Calculated properties

GaAs(110), with one OH on each top Ga and one H on each top As, etch step *Ga + *AsH + HF(g) + HF(g) → *Ga-F + *AsH-H + HF(g) (HF splitting its H-F bond over Ga and AsH, with a second HF as the proton's relay), 1.35 nm² cell / rev-vdW-DF2//r²SCAN+rVV10 (remark: not checked against measurements; the surface is metastable, as it has a lower form) / co-adsorption energy of both molecules before reaction (negative if bound) -1.74 eV / reaction energy (from the separated reactants to the separated products) 0.68 eV / reaction energy (from the separated reactants to the adsorbed products, before desorption) 0.24 eV
a-SiO₂, surface OH number density = 4.1 per nm², etch step (*O)2SiF2 + HF(g) + H2O(g) → (*O)SiF3 + *OH + H2O(g) (HF breaking the Si-O back bond, with H2O as the proton's relay), starting geometry around one Si atom: Si-F bonds of 1.58 and 1.58 Å, Si-O bonds of 1.59 and 1.61 Å, in a cell of 1.45 nm² / rev-vdW-DF2//r²SCAN+rVV10 (remark: not checked against measurements; one patch of a glass that a learned potential made; one site of one small amorphous model; the reference surface relaxed to a lower form; the surface is metastable, as it has a lower form) / co-adsorption energy of both molecules before reaction (negative if bound) -1.22 eV / reaction energy (from the separated reactants to the separated products) -0.30 eV / reaction energy (from the separated reactants to the separated products, at the best site found) -0.53 eV / reaction energy (from the separated reactants to the adsorbed products, before desorption) -0.99 eV
a-Al₂O₃, surface OH number density = 7.2 per nm², etch step *Al + *OH + HF(g) + HF(g) → *Al-F + HF(g) + H2O(g) (HF turning OH into H2O, with a second HF as the proton's relay), A = 1.11 nm² per surface cell / ωB97M-V//r²SCAN+rVV10 (remark: not checked against measurements; one patch of a glass that a learned potential made; other bonds change too; the surface is metastable, as it has a lower form) / co-adsorption energy of both molecules before reaction (negative if bound) -1.50 eV
Si(111), with one H on each top Si atom, etch step (*Si)3SiF + HF(g) + HF(g) → (*Si)2SiF2 + *SiH + HF(g) (HF breaking the Si-Si back bond, with a second HF as the proton's relay), 1.15 nm² cell / RPBE//r²SCAN+rVV10 (remark: not checked against measurements) / co-adsorption energy of both molecules before reaction (negative if bound) -0.25 eV / reaction energy (from the separated reactants to the separated products) -0.03 eV / reaction energy (from the separated reactants to the adsorbed products, before desorption) -0.10 eV / desorption energy of the gaseous product 0.07 eV
β-Si₃N₄(0001) surface with 6.0 NH₂ and 6.0 NH groups per nm², etch step (*N)SiF3 + H2O(g) + H2O(g) → *NH + H2O(g) + SiF3(OH)(g) (H2O breaking the last Si-N back bond, with a second H2O as the proton's relay; once the site has reacted with 2 HF; the site also has a dative bond), A = 1.50 nm² per surface cell / RPBE//r²SCAN+rVV10 (remark: not checked against measurements; the reference surface relaxed to a lower form) / co-adsorption energy of both molecules before reaction (negative if bound) -0.39 eV
Si₀.₅Ge₀.₅(100)-(2×1) with one H per dimer atom, etch step (*Ge)2(*SiH)GeH + HF(g) + HF(g) → (*Ge)2(*SiH)GeF + HF(g) + H2(g) (HF replacing H, with a second HF as the proton's relay), A = 1.22 nm² per surface cell / r²SCAN+rVV10 (remark: not checked against measurements; one random arrangement of the alloy) / co-adsorption energy of both molecules before reaction (negative if bound) -0.60 eV / reaction energy (from the separated reactants to the separated products) -0.38 eV / reaction energy (from the separated reactants to the adsorbed products, before desorption) -0.91 eV / desorption energy of both gaseous products 0.53 eV
non-crystalline Si₂N₂O with functional groups at areal densities of 1.7 nm⁻² (NH₂), 3.4 nm⁻² (OH) and 3.4 nm⁻² (NH), etch step (*NH)2(*O)SiF + HF(g) + NH3(g) → (*NH)(*O)SiF2 + *NH2 + NH3(g) (HF breaking the Si-N back bond, with NH3 as the proton's relay), initial-state bond distances at the Si site: 1.59 Å to F, 1.64 Å to O, 1.69 and 1.71 Å to N, with the 1.71 Å bond breaking, surface cell of 1.18 nm² / RPBE//r²SCAN+rVV10 (remark: not checked against measurements; one patch of a glass that a learned potential made; one site of one small amorphous model; the surface is metastable, as it has a lower form) / co-adsorption energy of both molecules before reaction (negative if bound) -0.72 eV
GaN(10-10), with one OH on each top Ga and one H on each top N, etch step *Ga + *OH + HCl(g) + H2O(g) → *Ga-Cl + H2O(g) + H2O(g) (HCl turning OH into H2O, with H2O as the proton's relay), 0.99 nm² cell / rev-vdW-DF2//r²SCAN+rVV10 (remark: not checked against measurements) / co-adsorption energy of both molecules before reaction (negative if bound) -1.01 eV / reaction energy (from the separated reactants to the separated products) -0.54 eV / reaction energy (from the separated reactants to the adsorbed products, before desorption) -1.35 eV / desorption energy of both gaseous products 0.80 eV
chlorinated (110) surface of rutile TiO₂ bearing 2.6 Cl/nm² at terminal sites and 2.6 Cl/nm² at bridging sites, etch step *TiCl + *O + HF(g) + HF(g) → *TiCl-F + *O-H + HF(g) (HF splitting its H-F bond over TiCl and O, with a second HF as the proton's relay), A = 1.15 nm² per surface cell / RPBE//r²SCAN+rVV10 (remark: not checked against measurements; includes the strain of a crowded layer; sensitive to the slab's thickness) / co-adsorption energy of both molecules before reaction (negative if bound) -0.36 eV
H-covered Ge(111) with one adatom bound to each topmost Ge, etch step (*Ge)3GeF + HF(g) + HF(g) → (*Ge)2GeF2 + *GeH + HF(g) (HF breaking the Ge-Ge back bond, with a second HF as the proton's relay), 1.25 nm² slab model / HSE06-D3(BJ)//r²SCAN+rVV10 with a ωB97M-V cluster correction (remark: not checked against measurements) / co-adsorption energy of both molecules before reaction (negative if bound) -0.84 eV / reaction energy (from the separated reactants to the separated products) 0.33 eV / reaction energy (from the separated reactants to the adsorbed products, before desorption) -0.03 eV / desorption energy of the gaseous product 0.36 eV
aminated monoclinic HfO₂(001) with bridging NH₂ at 3.8 per nm² and bridging OH at 3.8 per nm², etch step *Hf + *NH2 + HF(g) + NH3(g) → *Hf-F + NH3(g) + NH3(g) (HF turning NH2 into NH3, with NH3 as the proton's relay), A = 1.06 nm² per surface cell / rev-vdW-DF2//r²SCAN+rVV10 (remark: not checked against measurements; the surface is metastable, as it has a lower form) / co-adsorption energy of both molecules before reaction (negative if bound) -1.25 eV / reaction energy (from the separated reactants to the separated products) -0.33 eV / reaction energy (from the separated reactants to the separated products, at the best site found) -1.03 eV / reaction energy (from the separated reactants to the adsorbed products, before desorption) -1.80 eV